DFT results

Formula & Symmetry & Case & Method & Remark & Result \\
\hline
NiSi$_{2}$ (nickel silicide) & Fm$\bar{3}$m, cubic & +1.5% biaxial strain in the (110) plane & DFT-HSE06 & - & DOS within ~0.2 eV of E$_{F}$ 0.242 states/eV per atom; mean Fermi velocity ⟨v$_{F}$⟩ 7.543 10⁵ m/s; energy relative to the unstrained structure 4.826 meV atom⁻¹; average in-plane normal stress (+ tensile, − compressive) 4.132 GPa \\
La$_{3}$MgN (lanthanum magnesium nitride) & P4/mmm, tetragonal & on the lattice of La3ZnN & DFT (LDA) & - & DOS within ~0.2 eV of E$_{F}$ 0.710 states/eV per atom \\
Sn$_{3}$Ge$_{2}$C & I$\bar{4}$m2, tetragonal & -1% uniaxial strain along [001] & DFT-HSE06 & - & DOS within ~0.2 eV of E$_{F}$ 0.042 states/eV per atom; energy relative to the unstrained structure 0.591 meV atom⁻¹; uniaxial stress σ (positive in tension) -0.846 GPa \\
LaYPtGe (lanthanum yttrium platinum germanide) & Amm2, orthorhombic & - & optB88-vdW & - & DOS within ~0.2 eV of E$_{F}$ 0.530 states/eV per atom; mean Fermi velocity ⟨v$_{F}$⟩ 3.144 10⁵ m/s \\
Rh-Pb compound RhPb$_{2}$ & Fm$\bar{3}$m, cubic & - & SCAN & - & DOS within ~0.2 eV of E$_{F}$ 0.469 states/eV per atom; mean Fermi velocity ⟨v$_{F}$⟩ 7.729 10⁵ m/s \\
Ba$_{2}$NiGe (barium nickel germanide) & R3m, rhombohedral & - & r²SCAN+rVV10 & - & DOS within ~0.2 eV of E$_{F}$ 0.782 states/eV per atom; mean Fermi velocity ⟨v$_{F}$⟩ 2.718 10⁵ m/s \\
TaWMo$_{2}$N$_{4}$ (tantalum tungsten molybdenum nitride) & P$\bar{3}$m1, trigonal & at 6 GPa & r²SCAN+SOC & - & DOS within ~0.2 eV of E$_{F}$ 0.318 states/eV per atom \\
Ir-Ni-Cu compound IrNiCu & I4mm, tetragonal & at 7.5 GPa & DFT-r2SCAN & - & DOS within ~0.2 eV of E$_{F}$ 1.193 states/eV per atom; mean Fermi velocity ⟨v$_{F}$⟩ 2.829 10⁵ m/s \\
MnFe2Pt & I4/mmm & - & DFT-PBEsol & not the ground state & DOS within ~0.2 eV of E$_{F}$ 0.931 states/eV per atom; mean Fermi velocity ⟨v$_{F}$⟩ 3.357 10⁵ m/s; spin polarization ratio near the Fermi energy 1.64 %; elastic stiffness constant C$_{11}$ 211.6 GPa; elastic stiffness constant C$_{12}$ 221.4 GPa; elastic stiffness constant C$_{13}$ 115.5 GPa \\
Sr$_{2}$SnPbSi (strontium tin lead silicide) & Pm, monoclinic & +2.4% biaxial strain in the (010) plane, other dimensions held & WC & - & DOS within ~0.2 eV of E$_{F}$ 0.487 states/eV per atom \\
MgTi$_{2}$C (magnesium titanium carbide) & P6$_{3}$/mmc, hexagonal & - & DFT-r2SCAN & - & DOS within ~0.2 eV of E$_{F}$ 0.678 states/eV per atom \\
Ti3Sn & Pm-3n & - & WC & doubtful: the average over energy may be far from the value at the Fermi level itself, and can even change the other way & DOS within ~0.2 eV of E$_{F}$ 1.702 states/eV per atom \\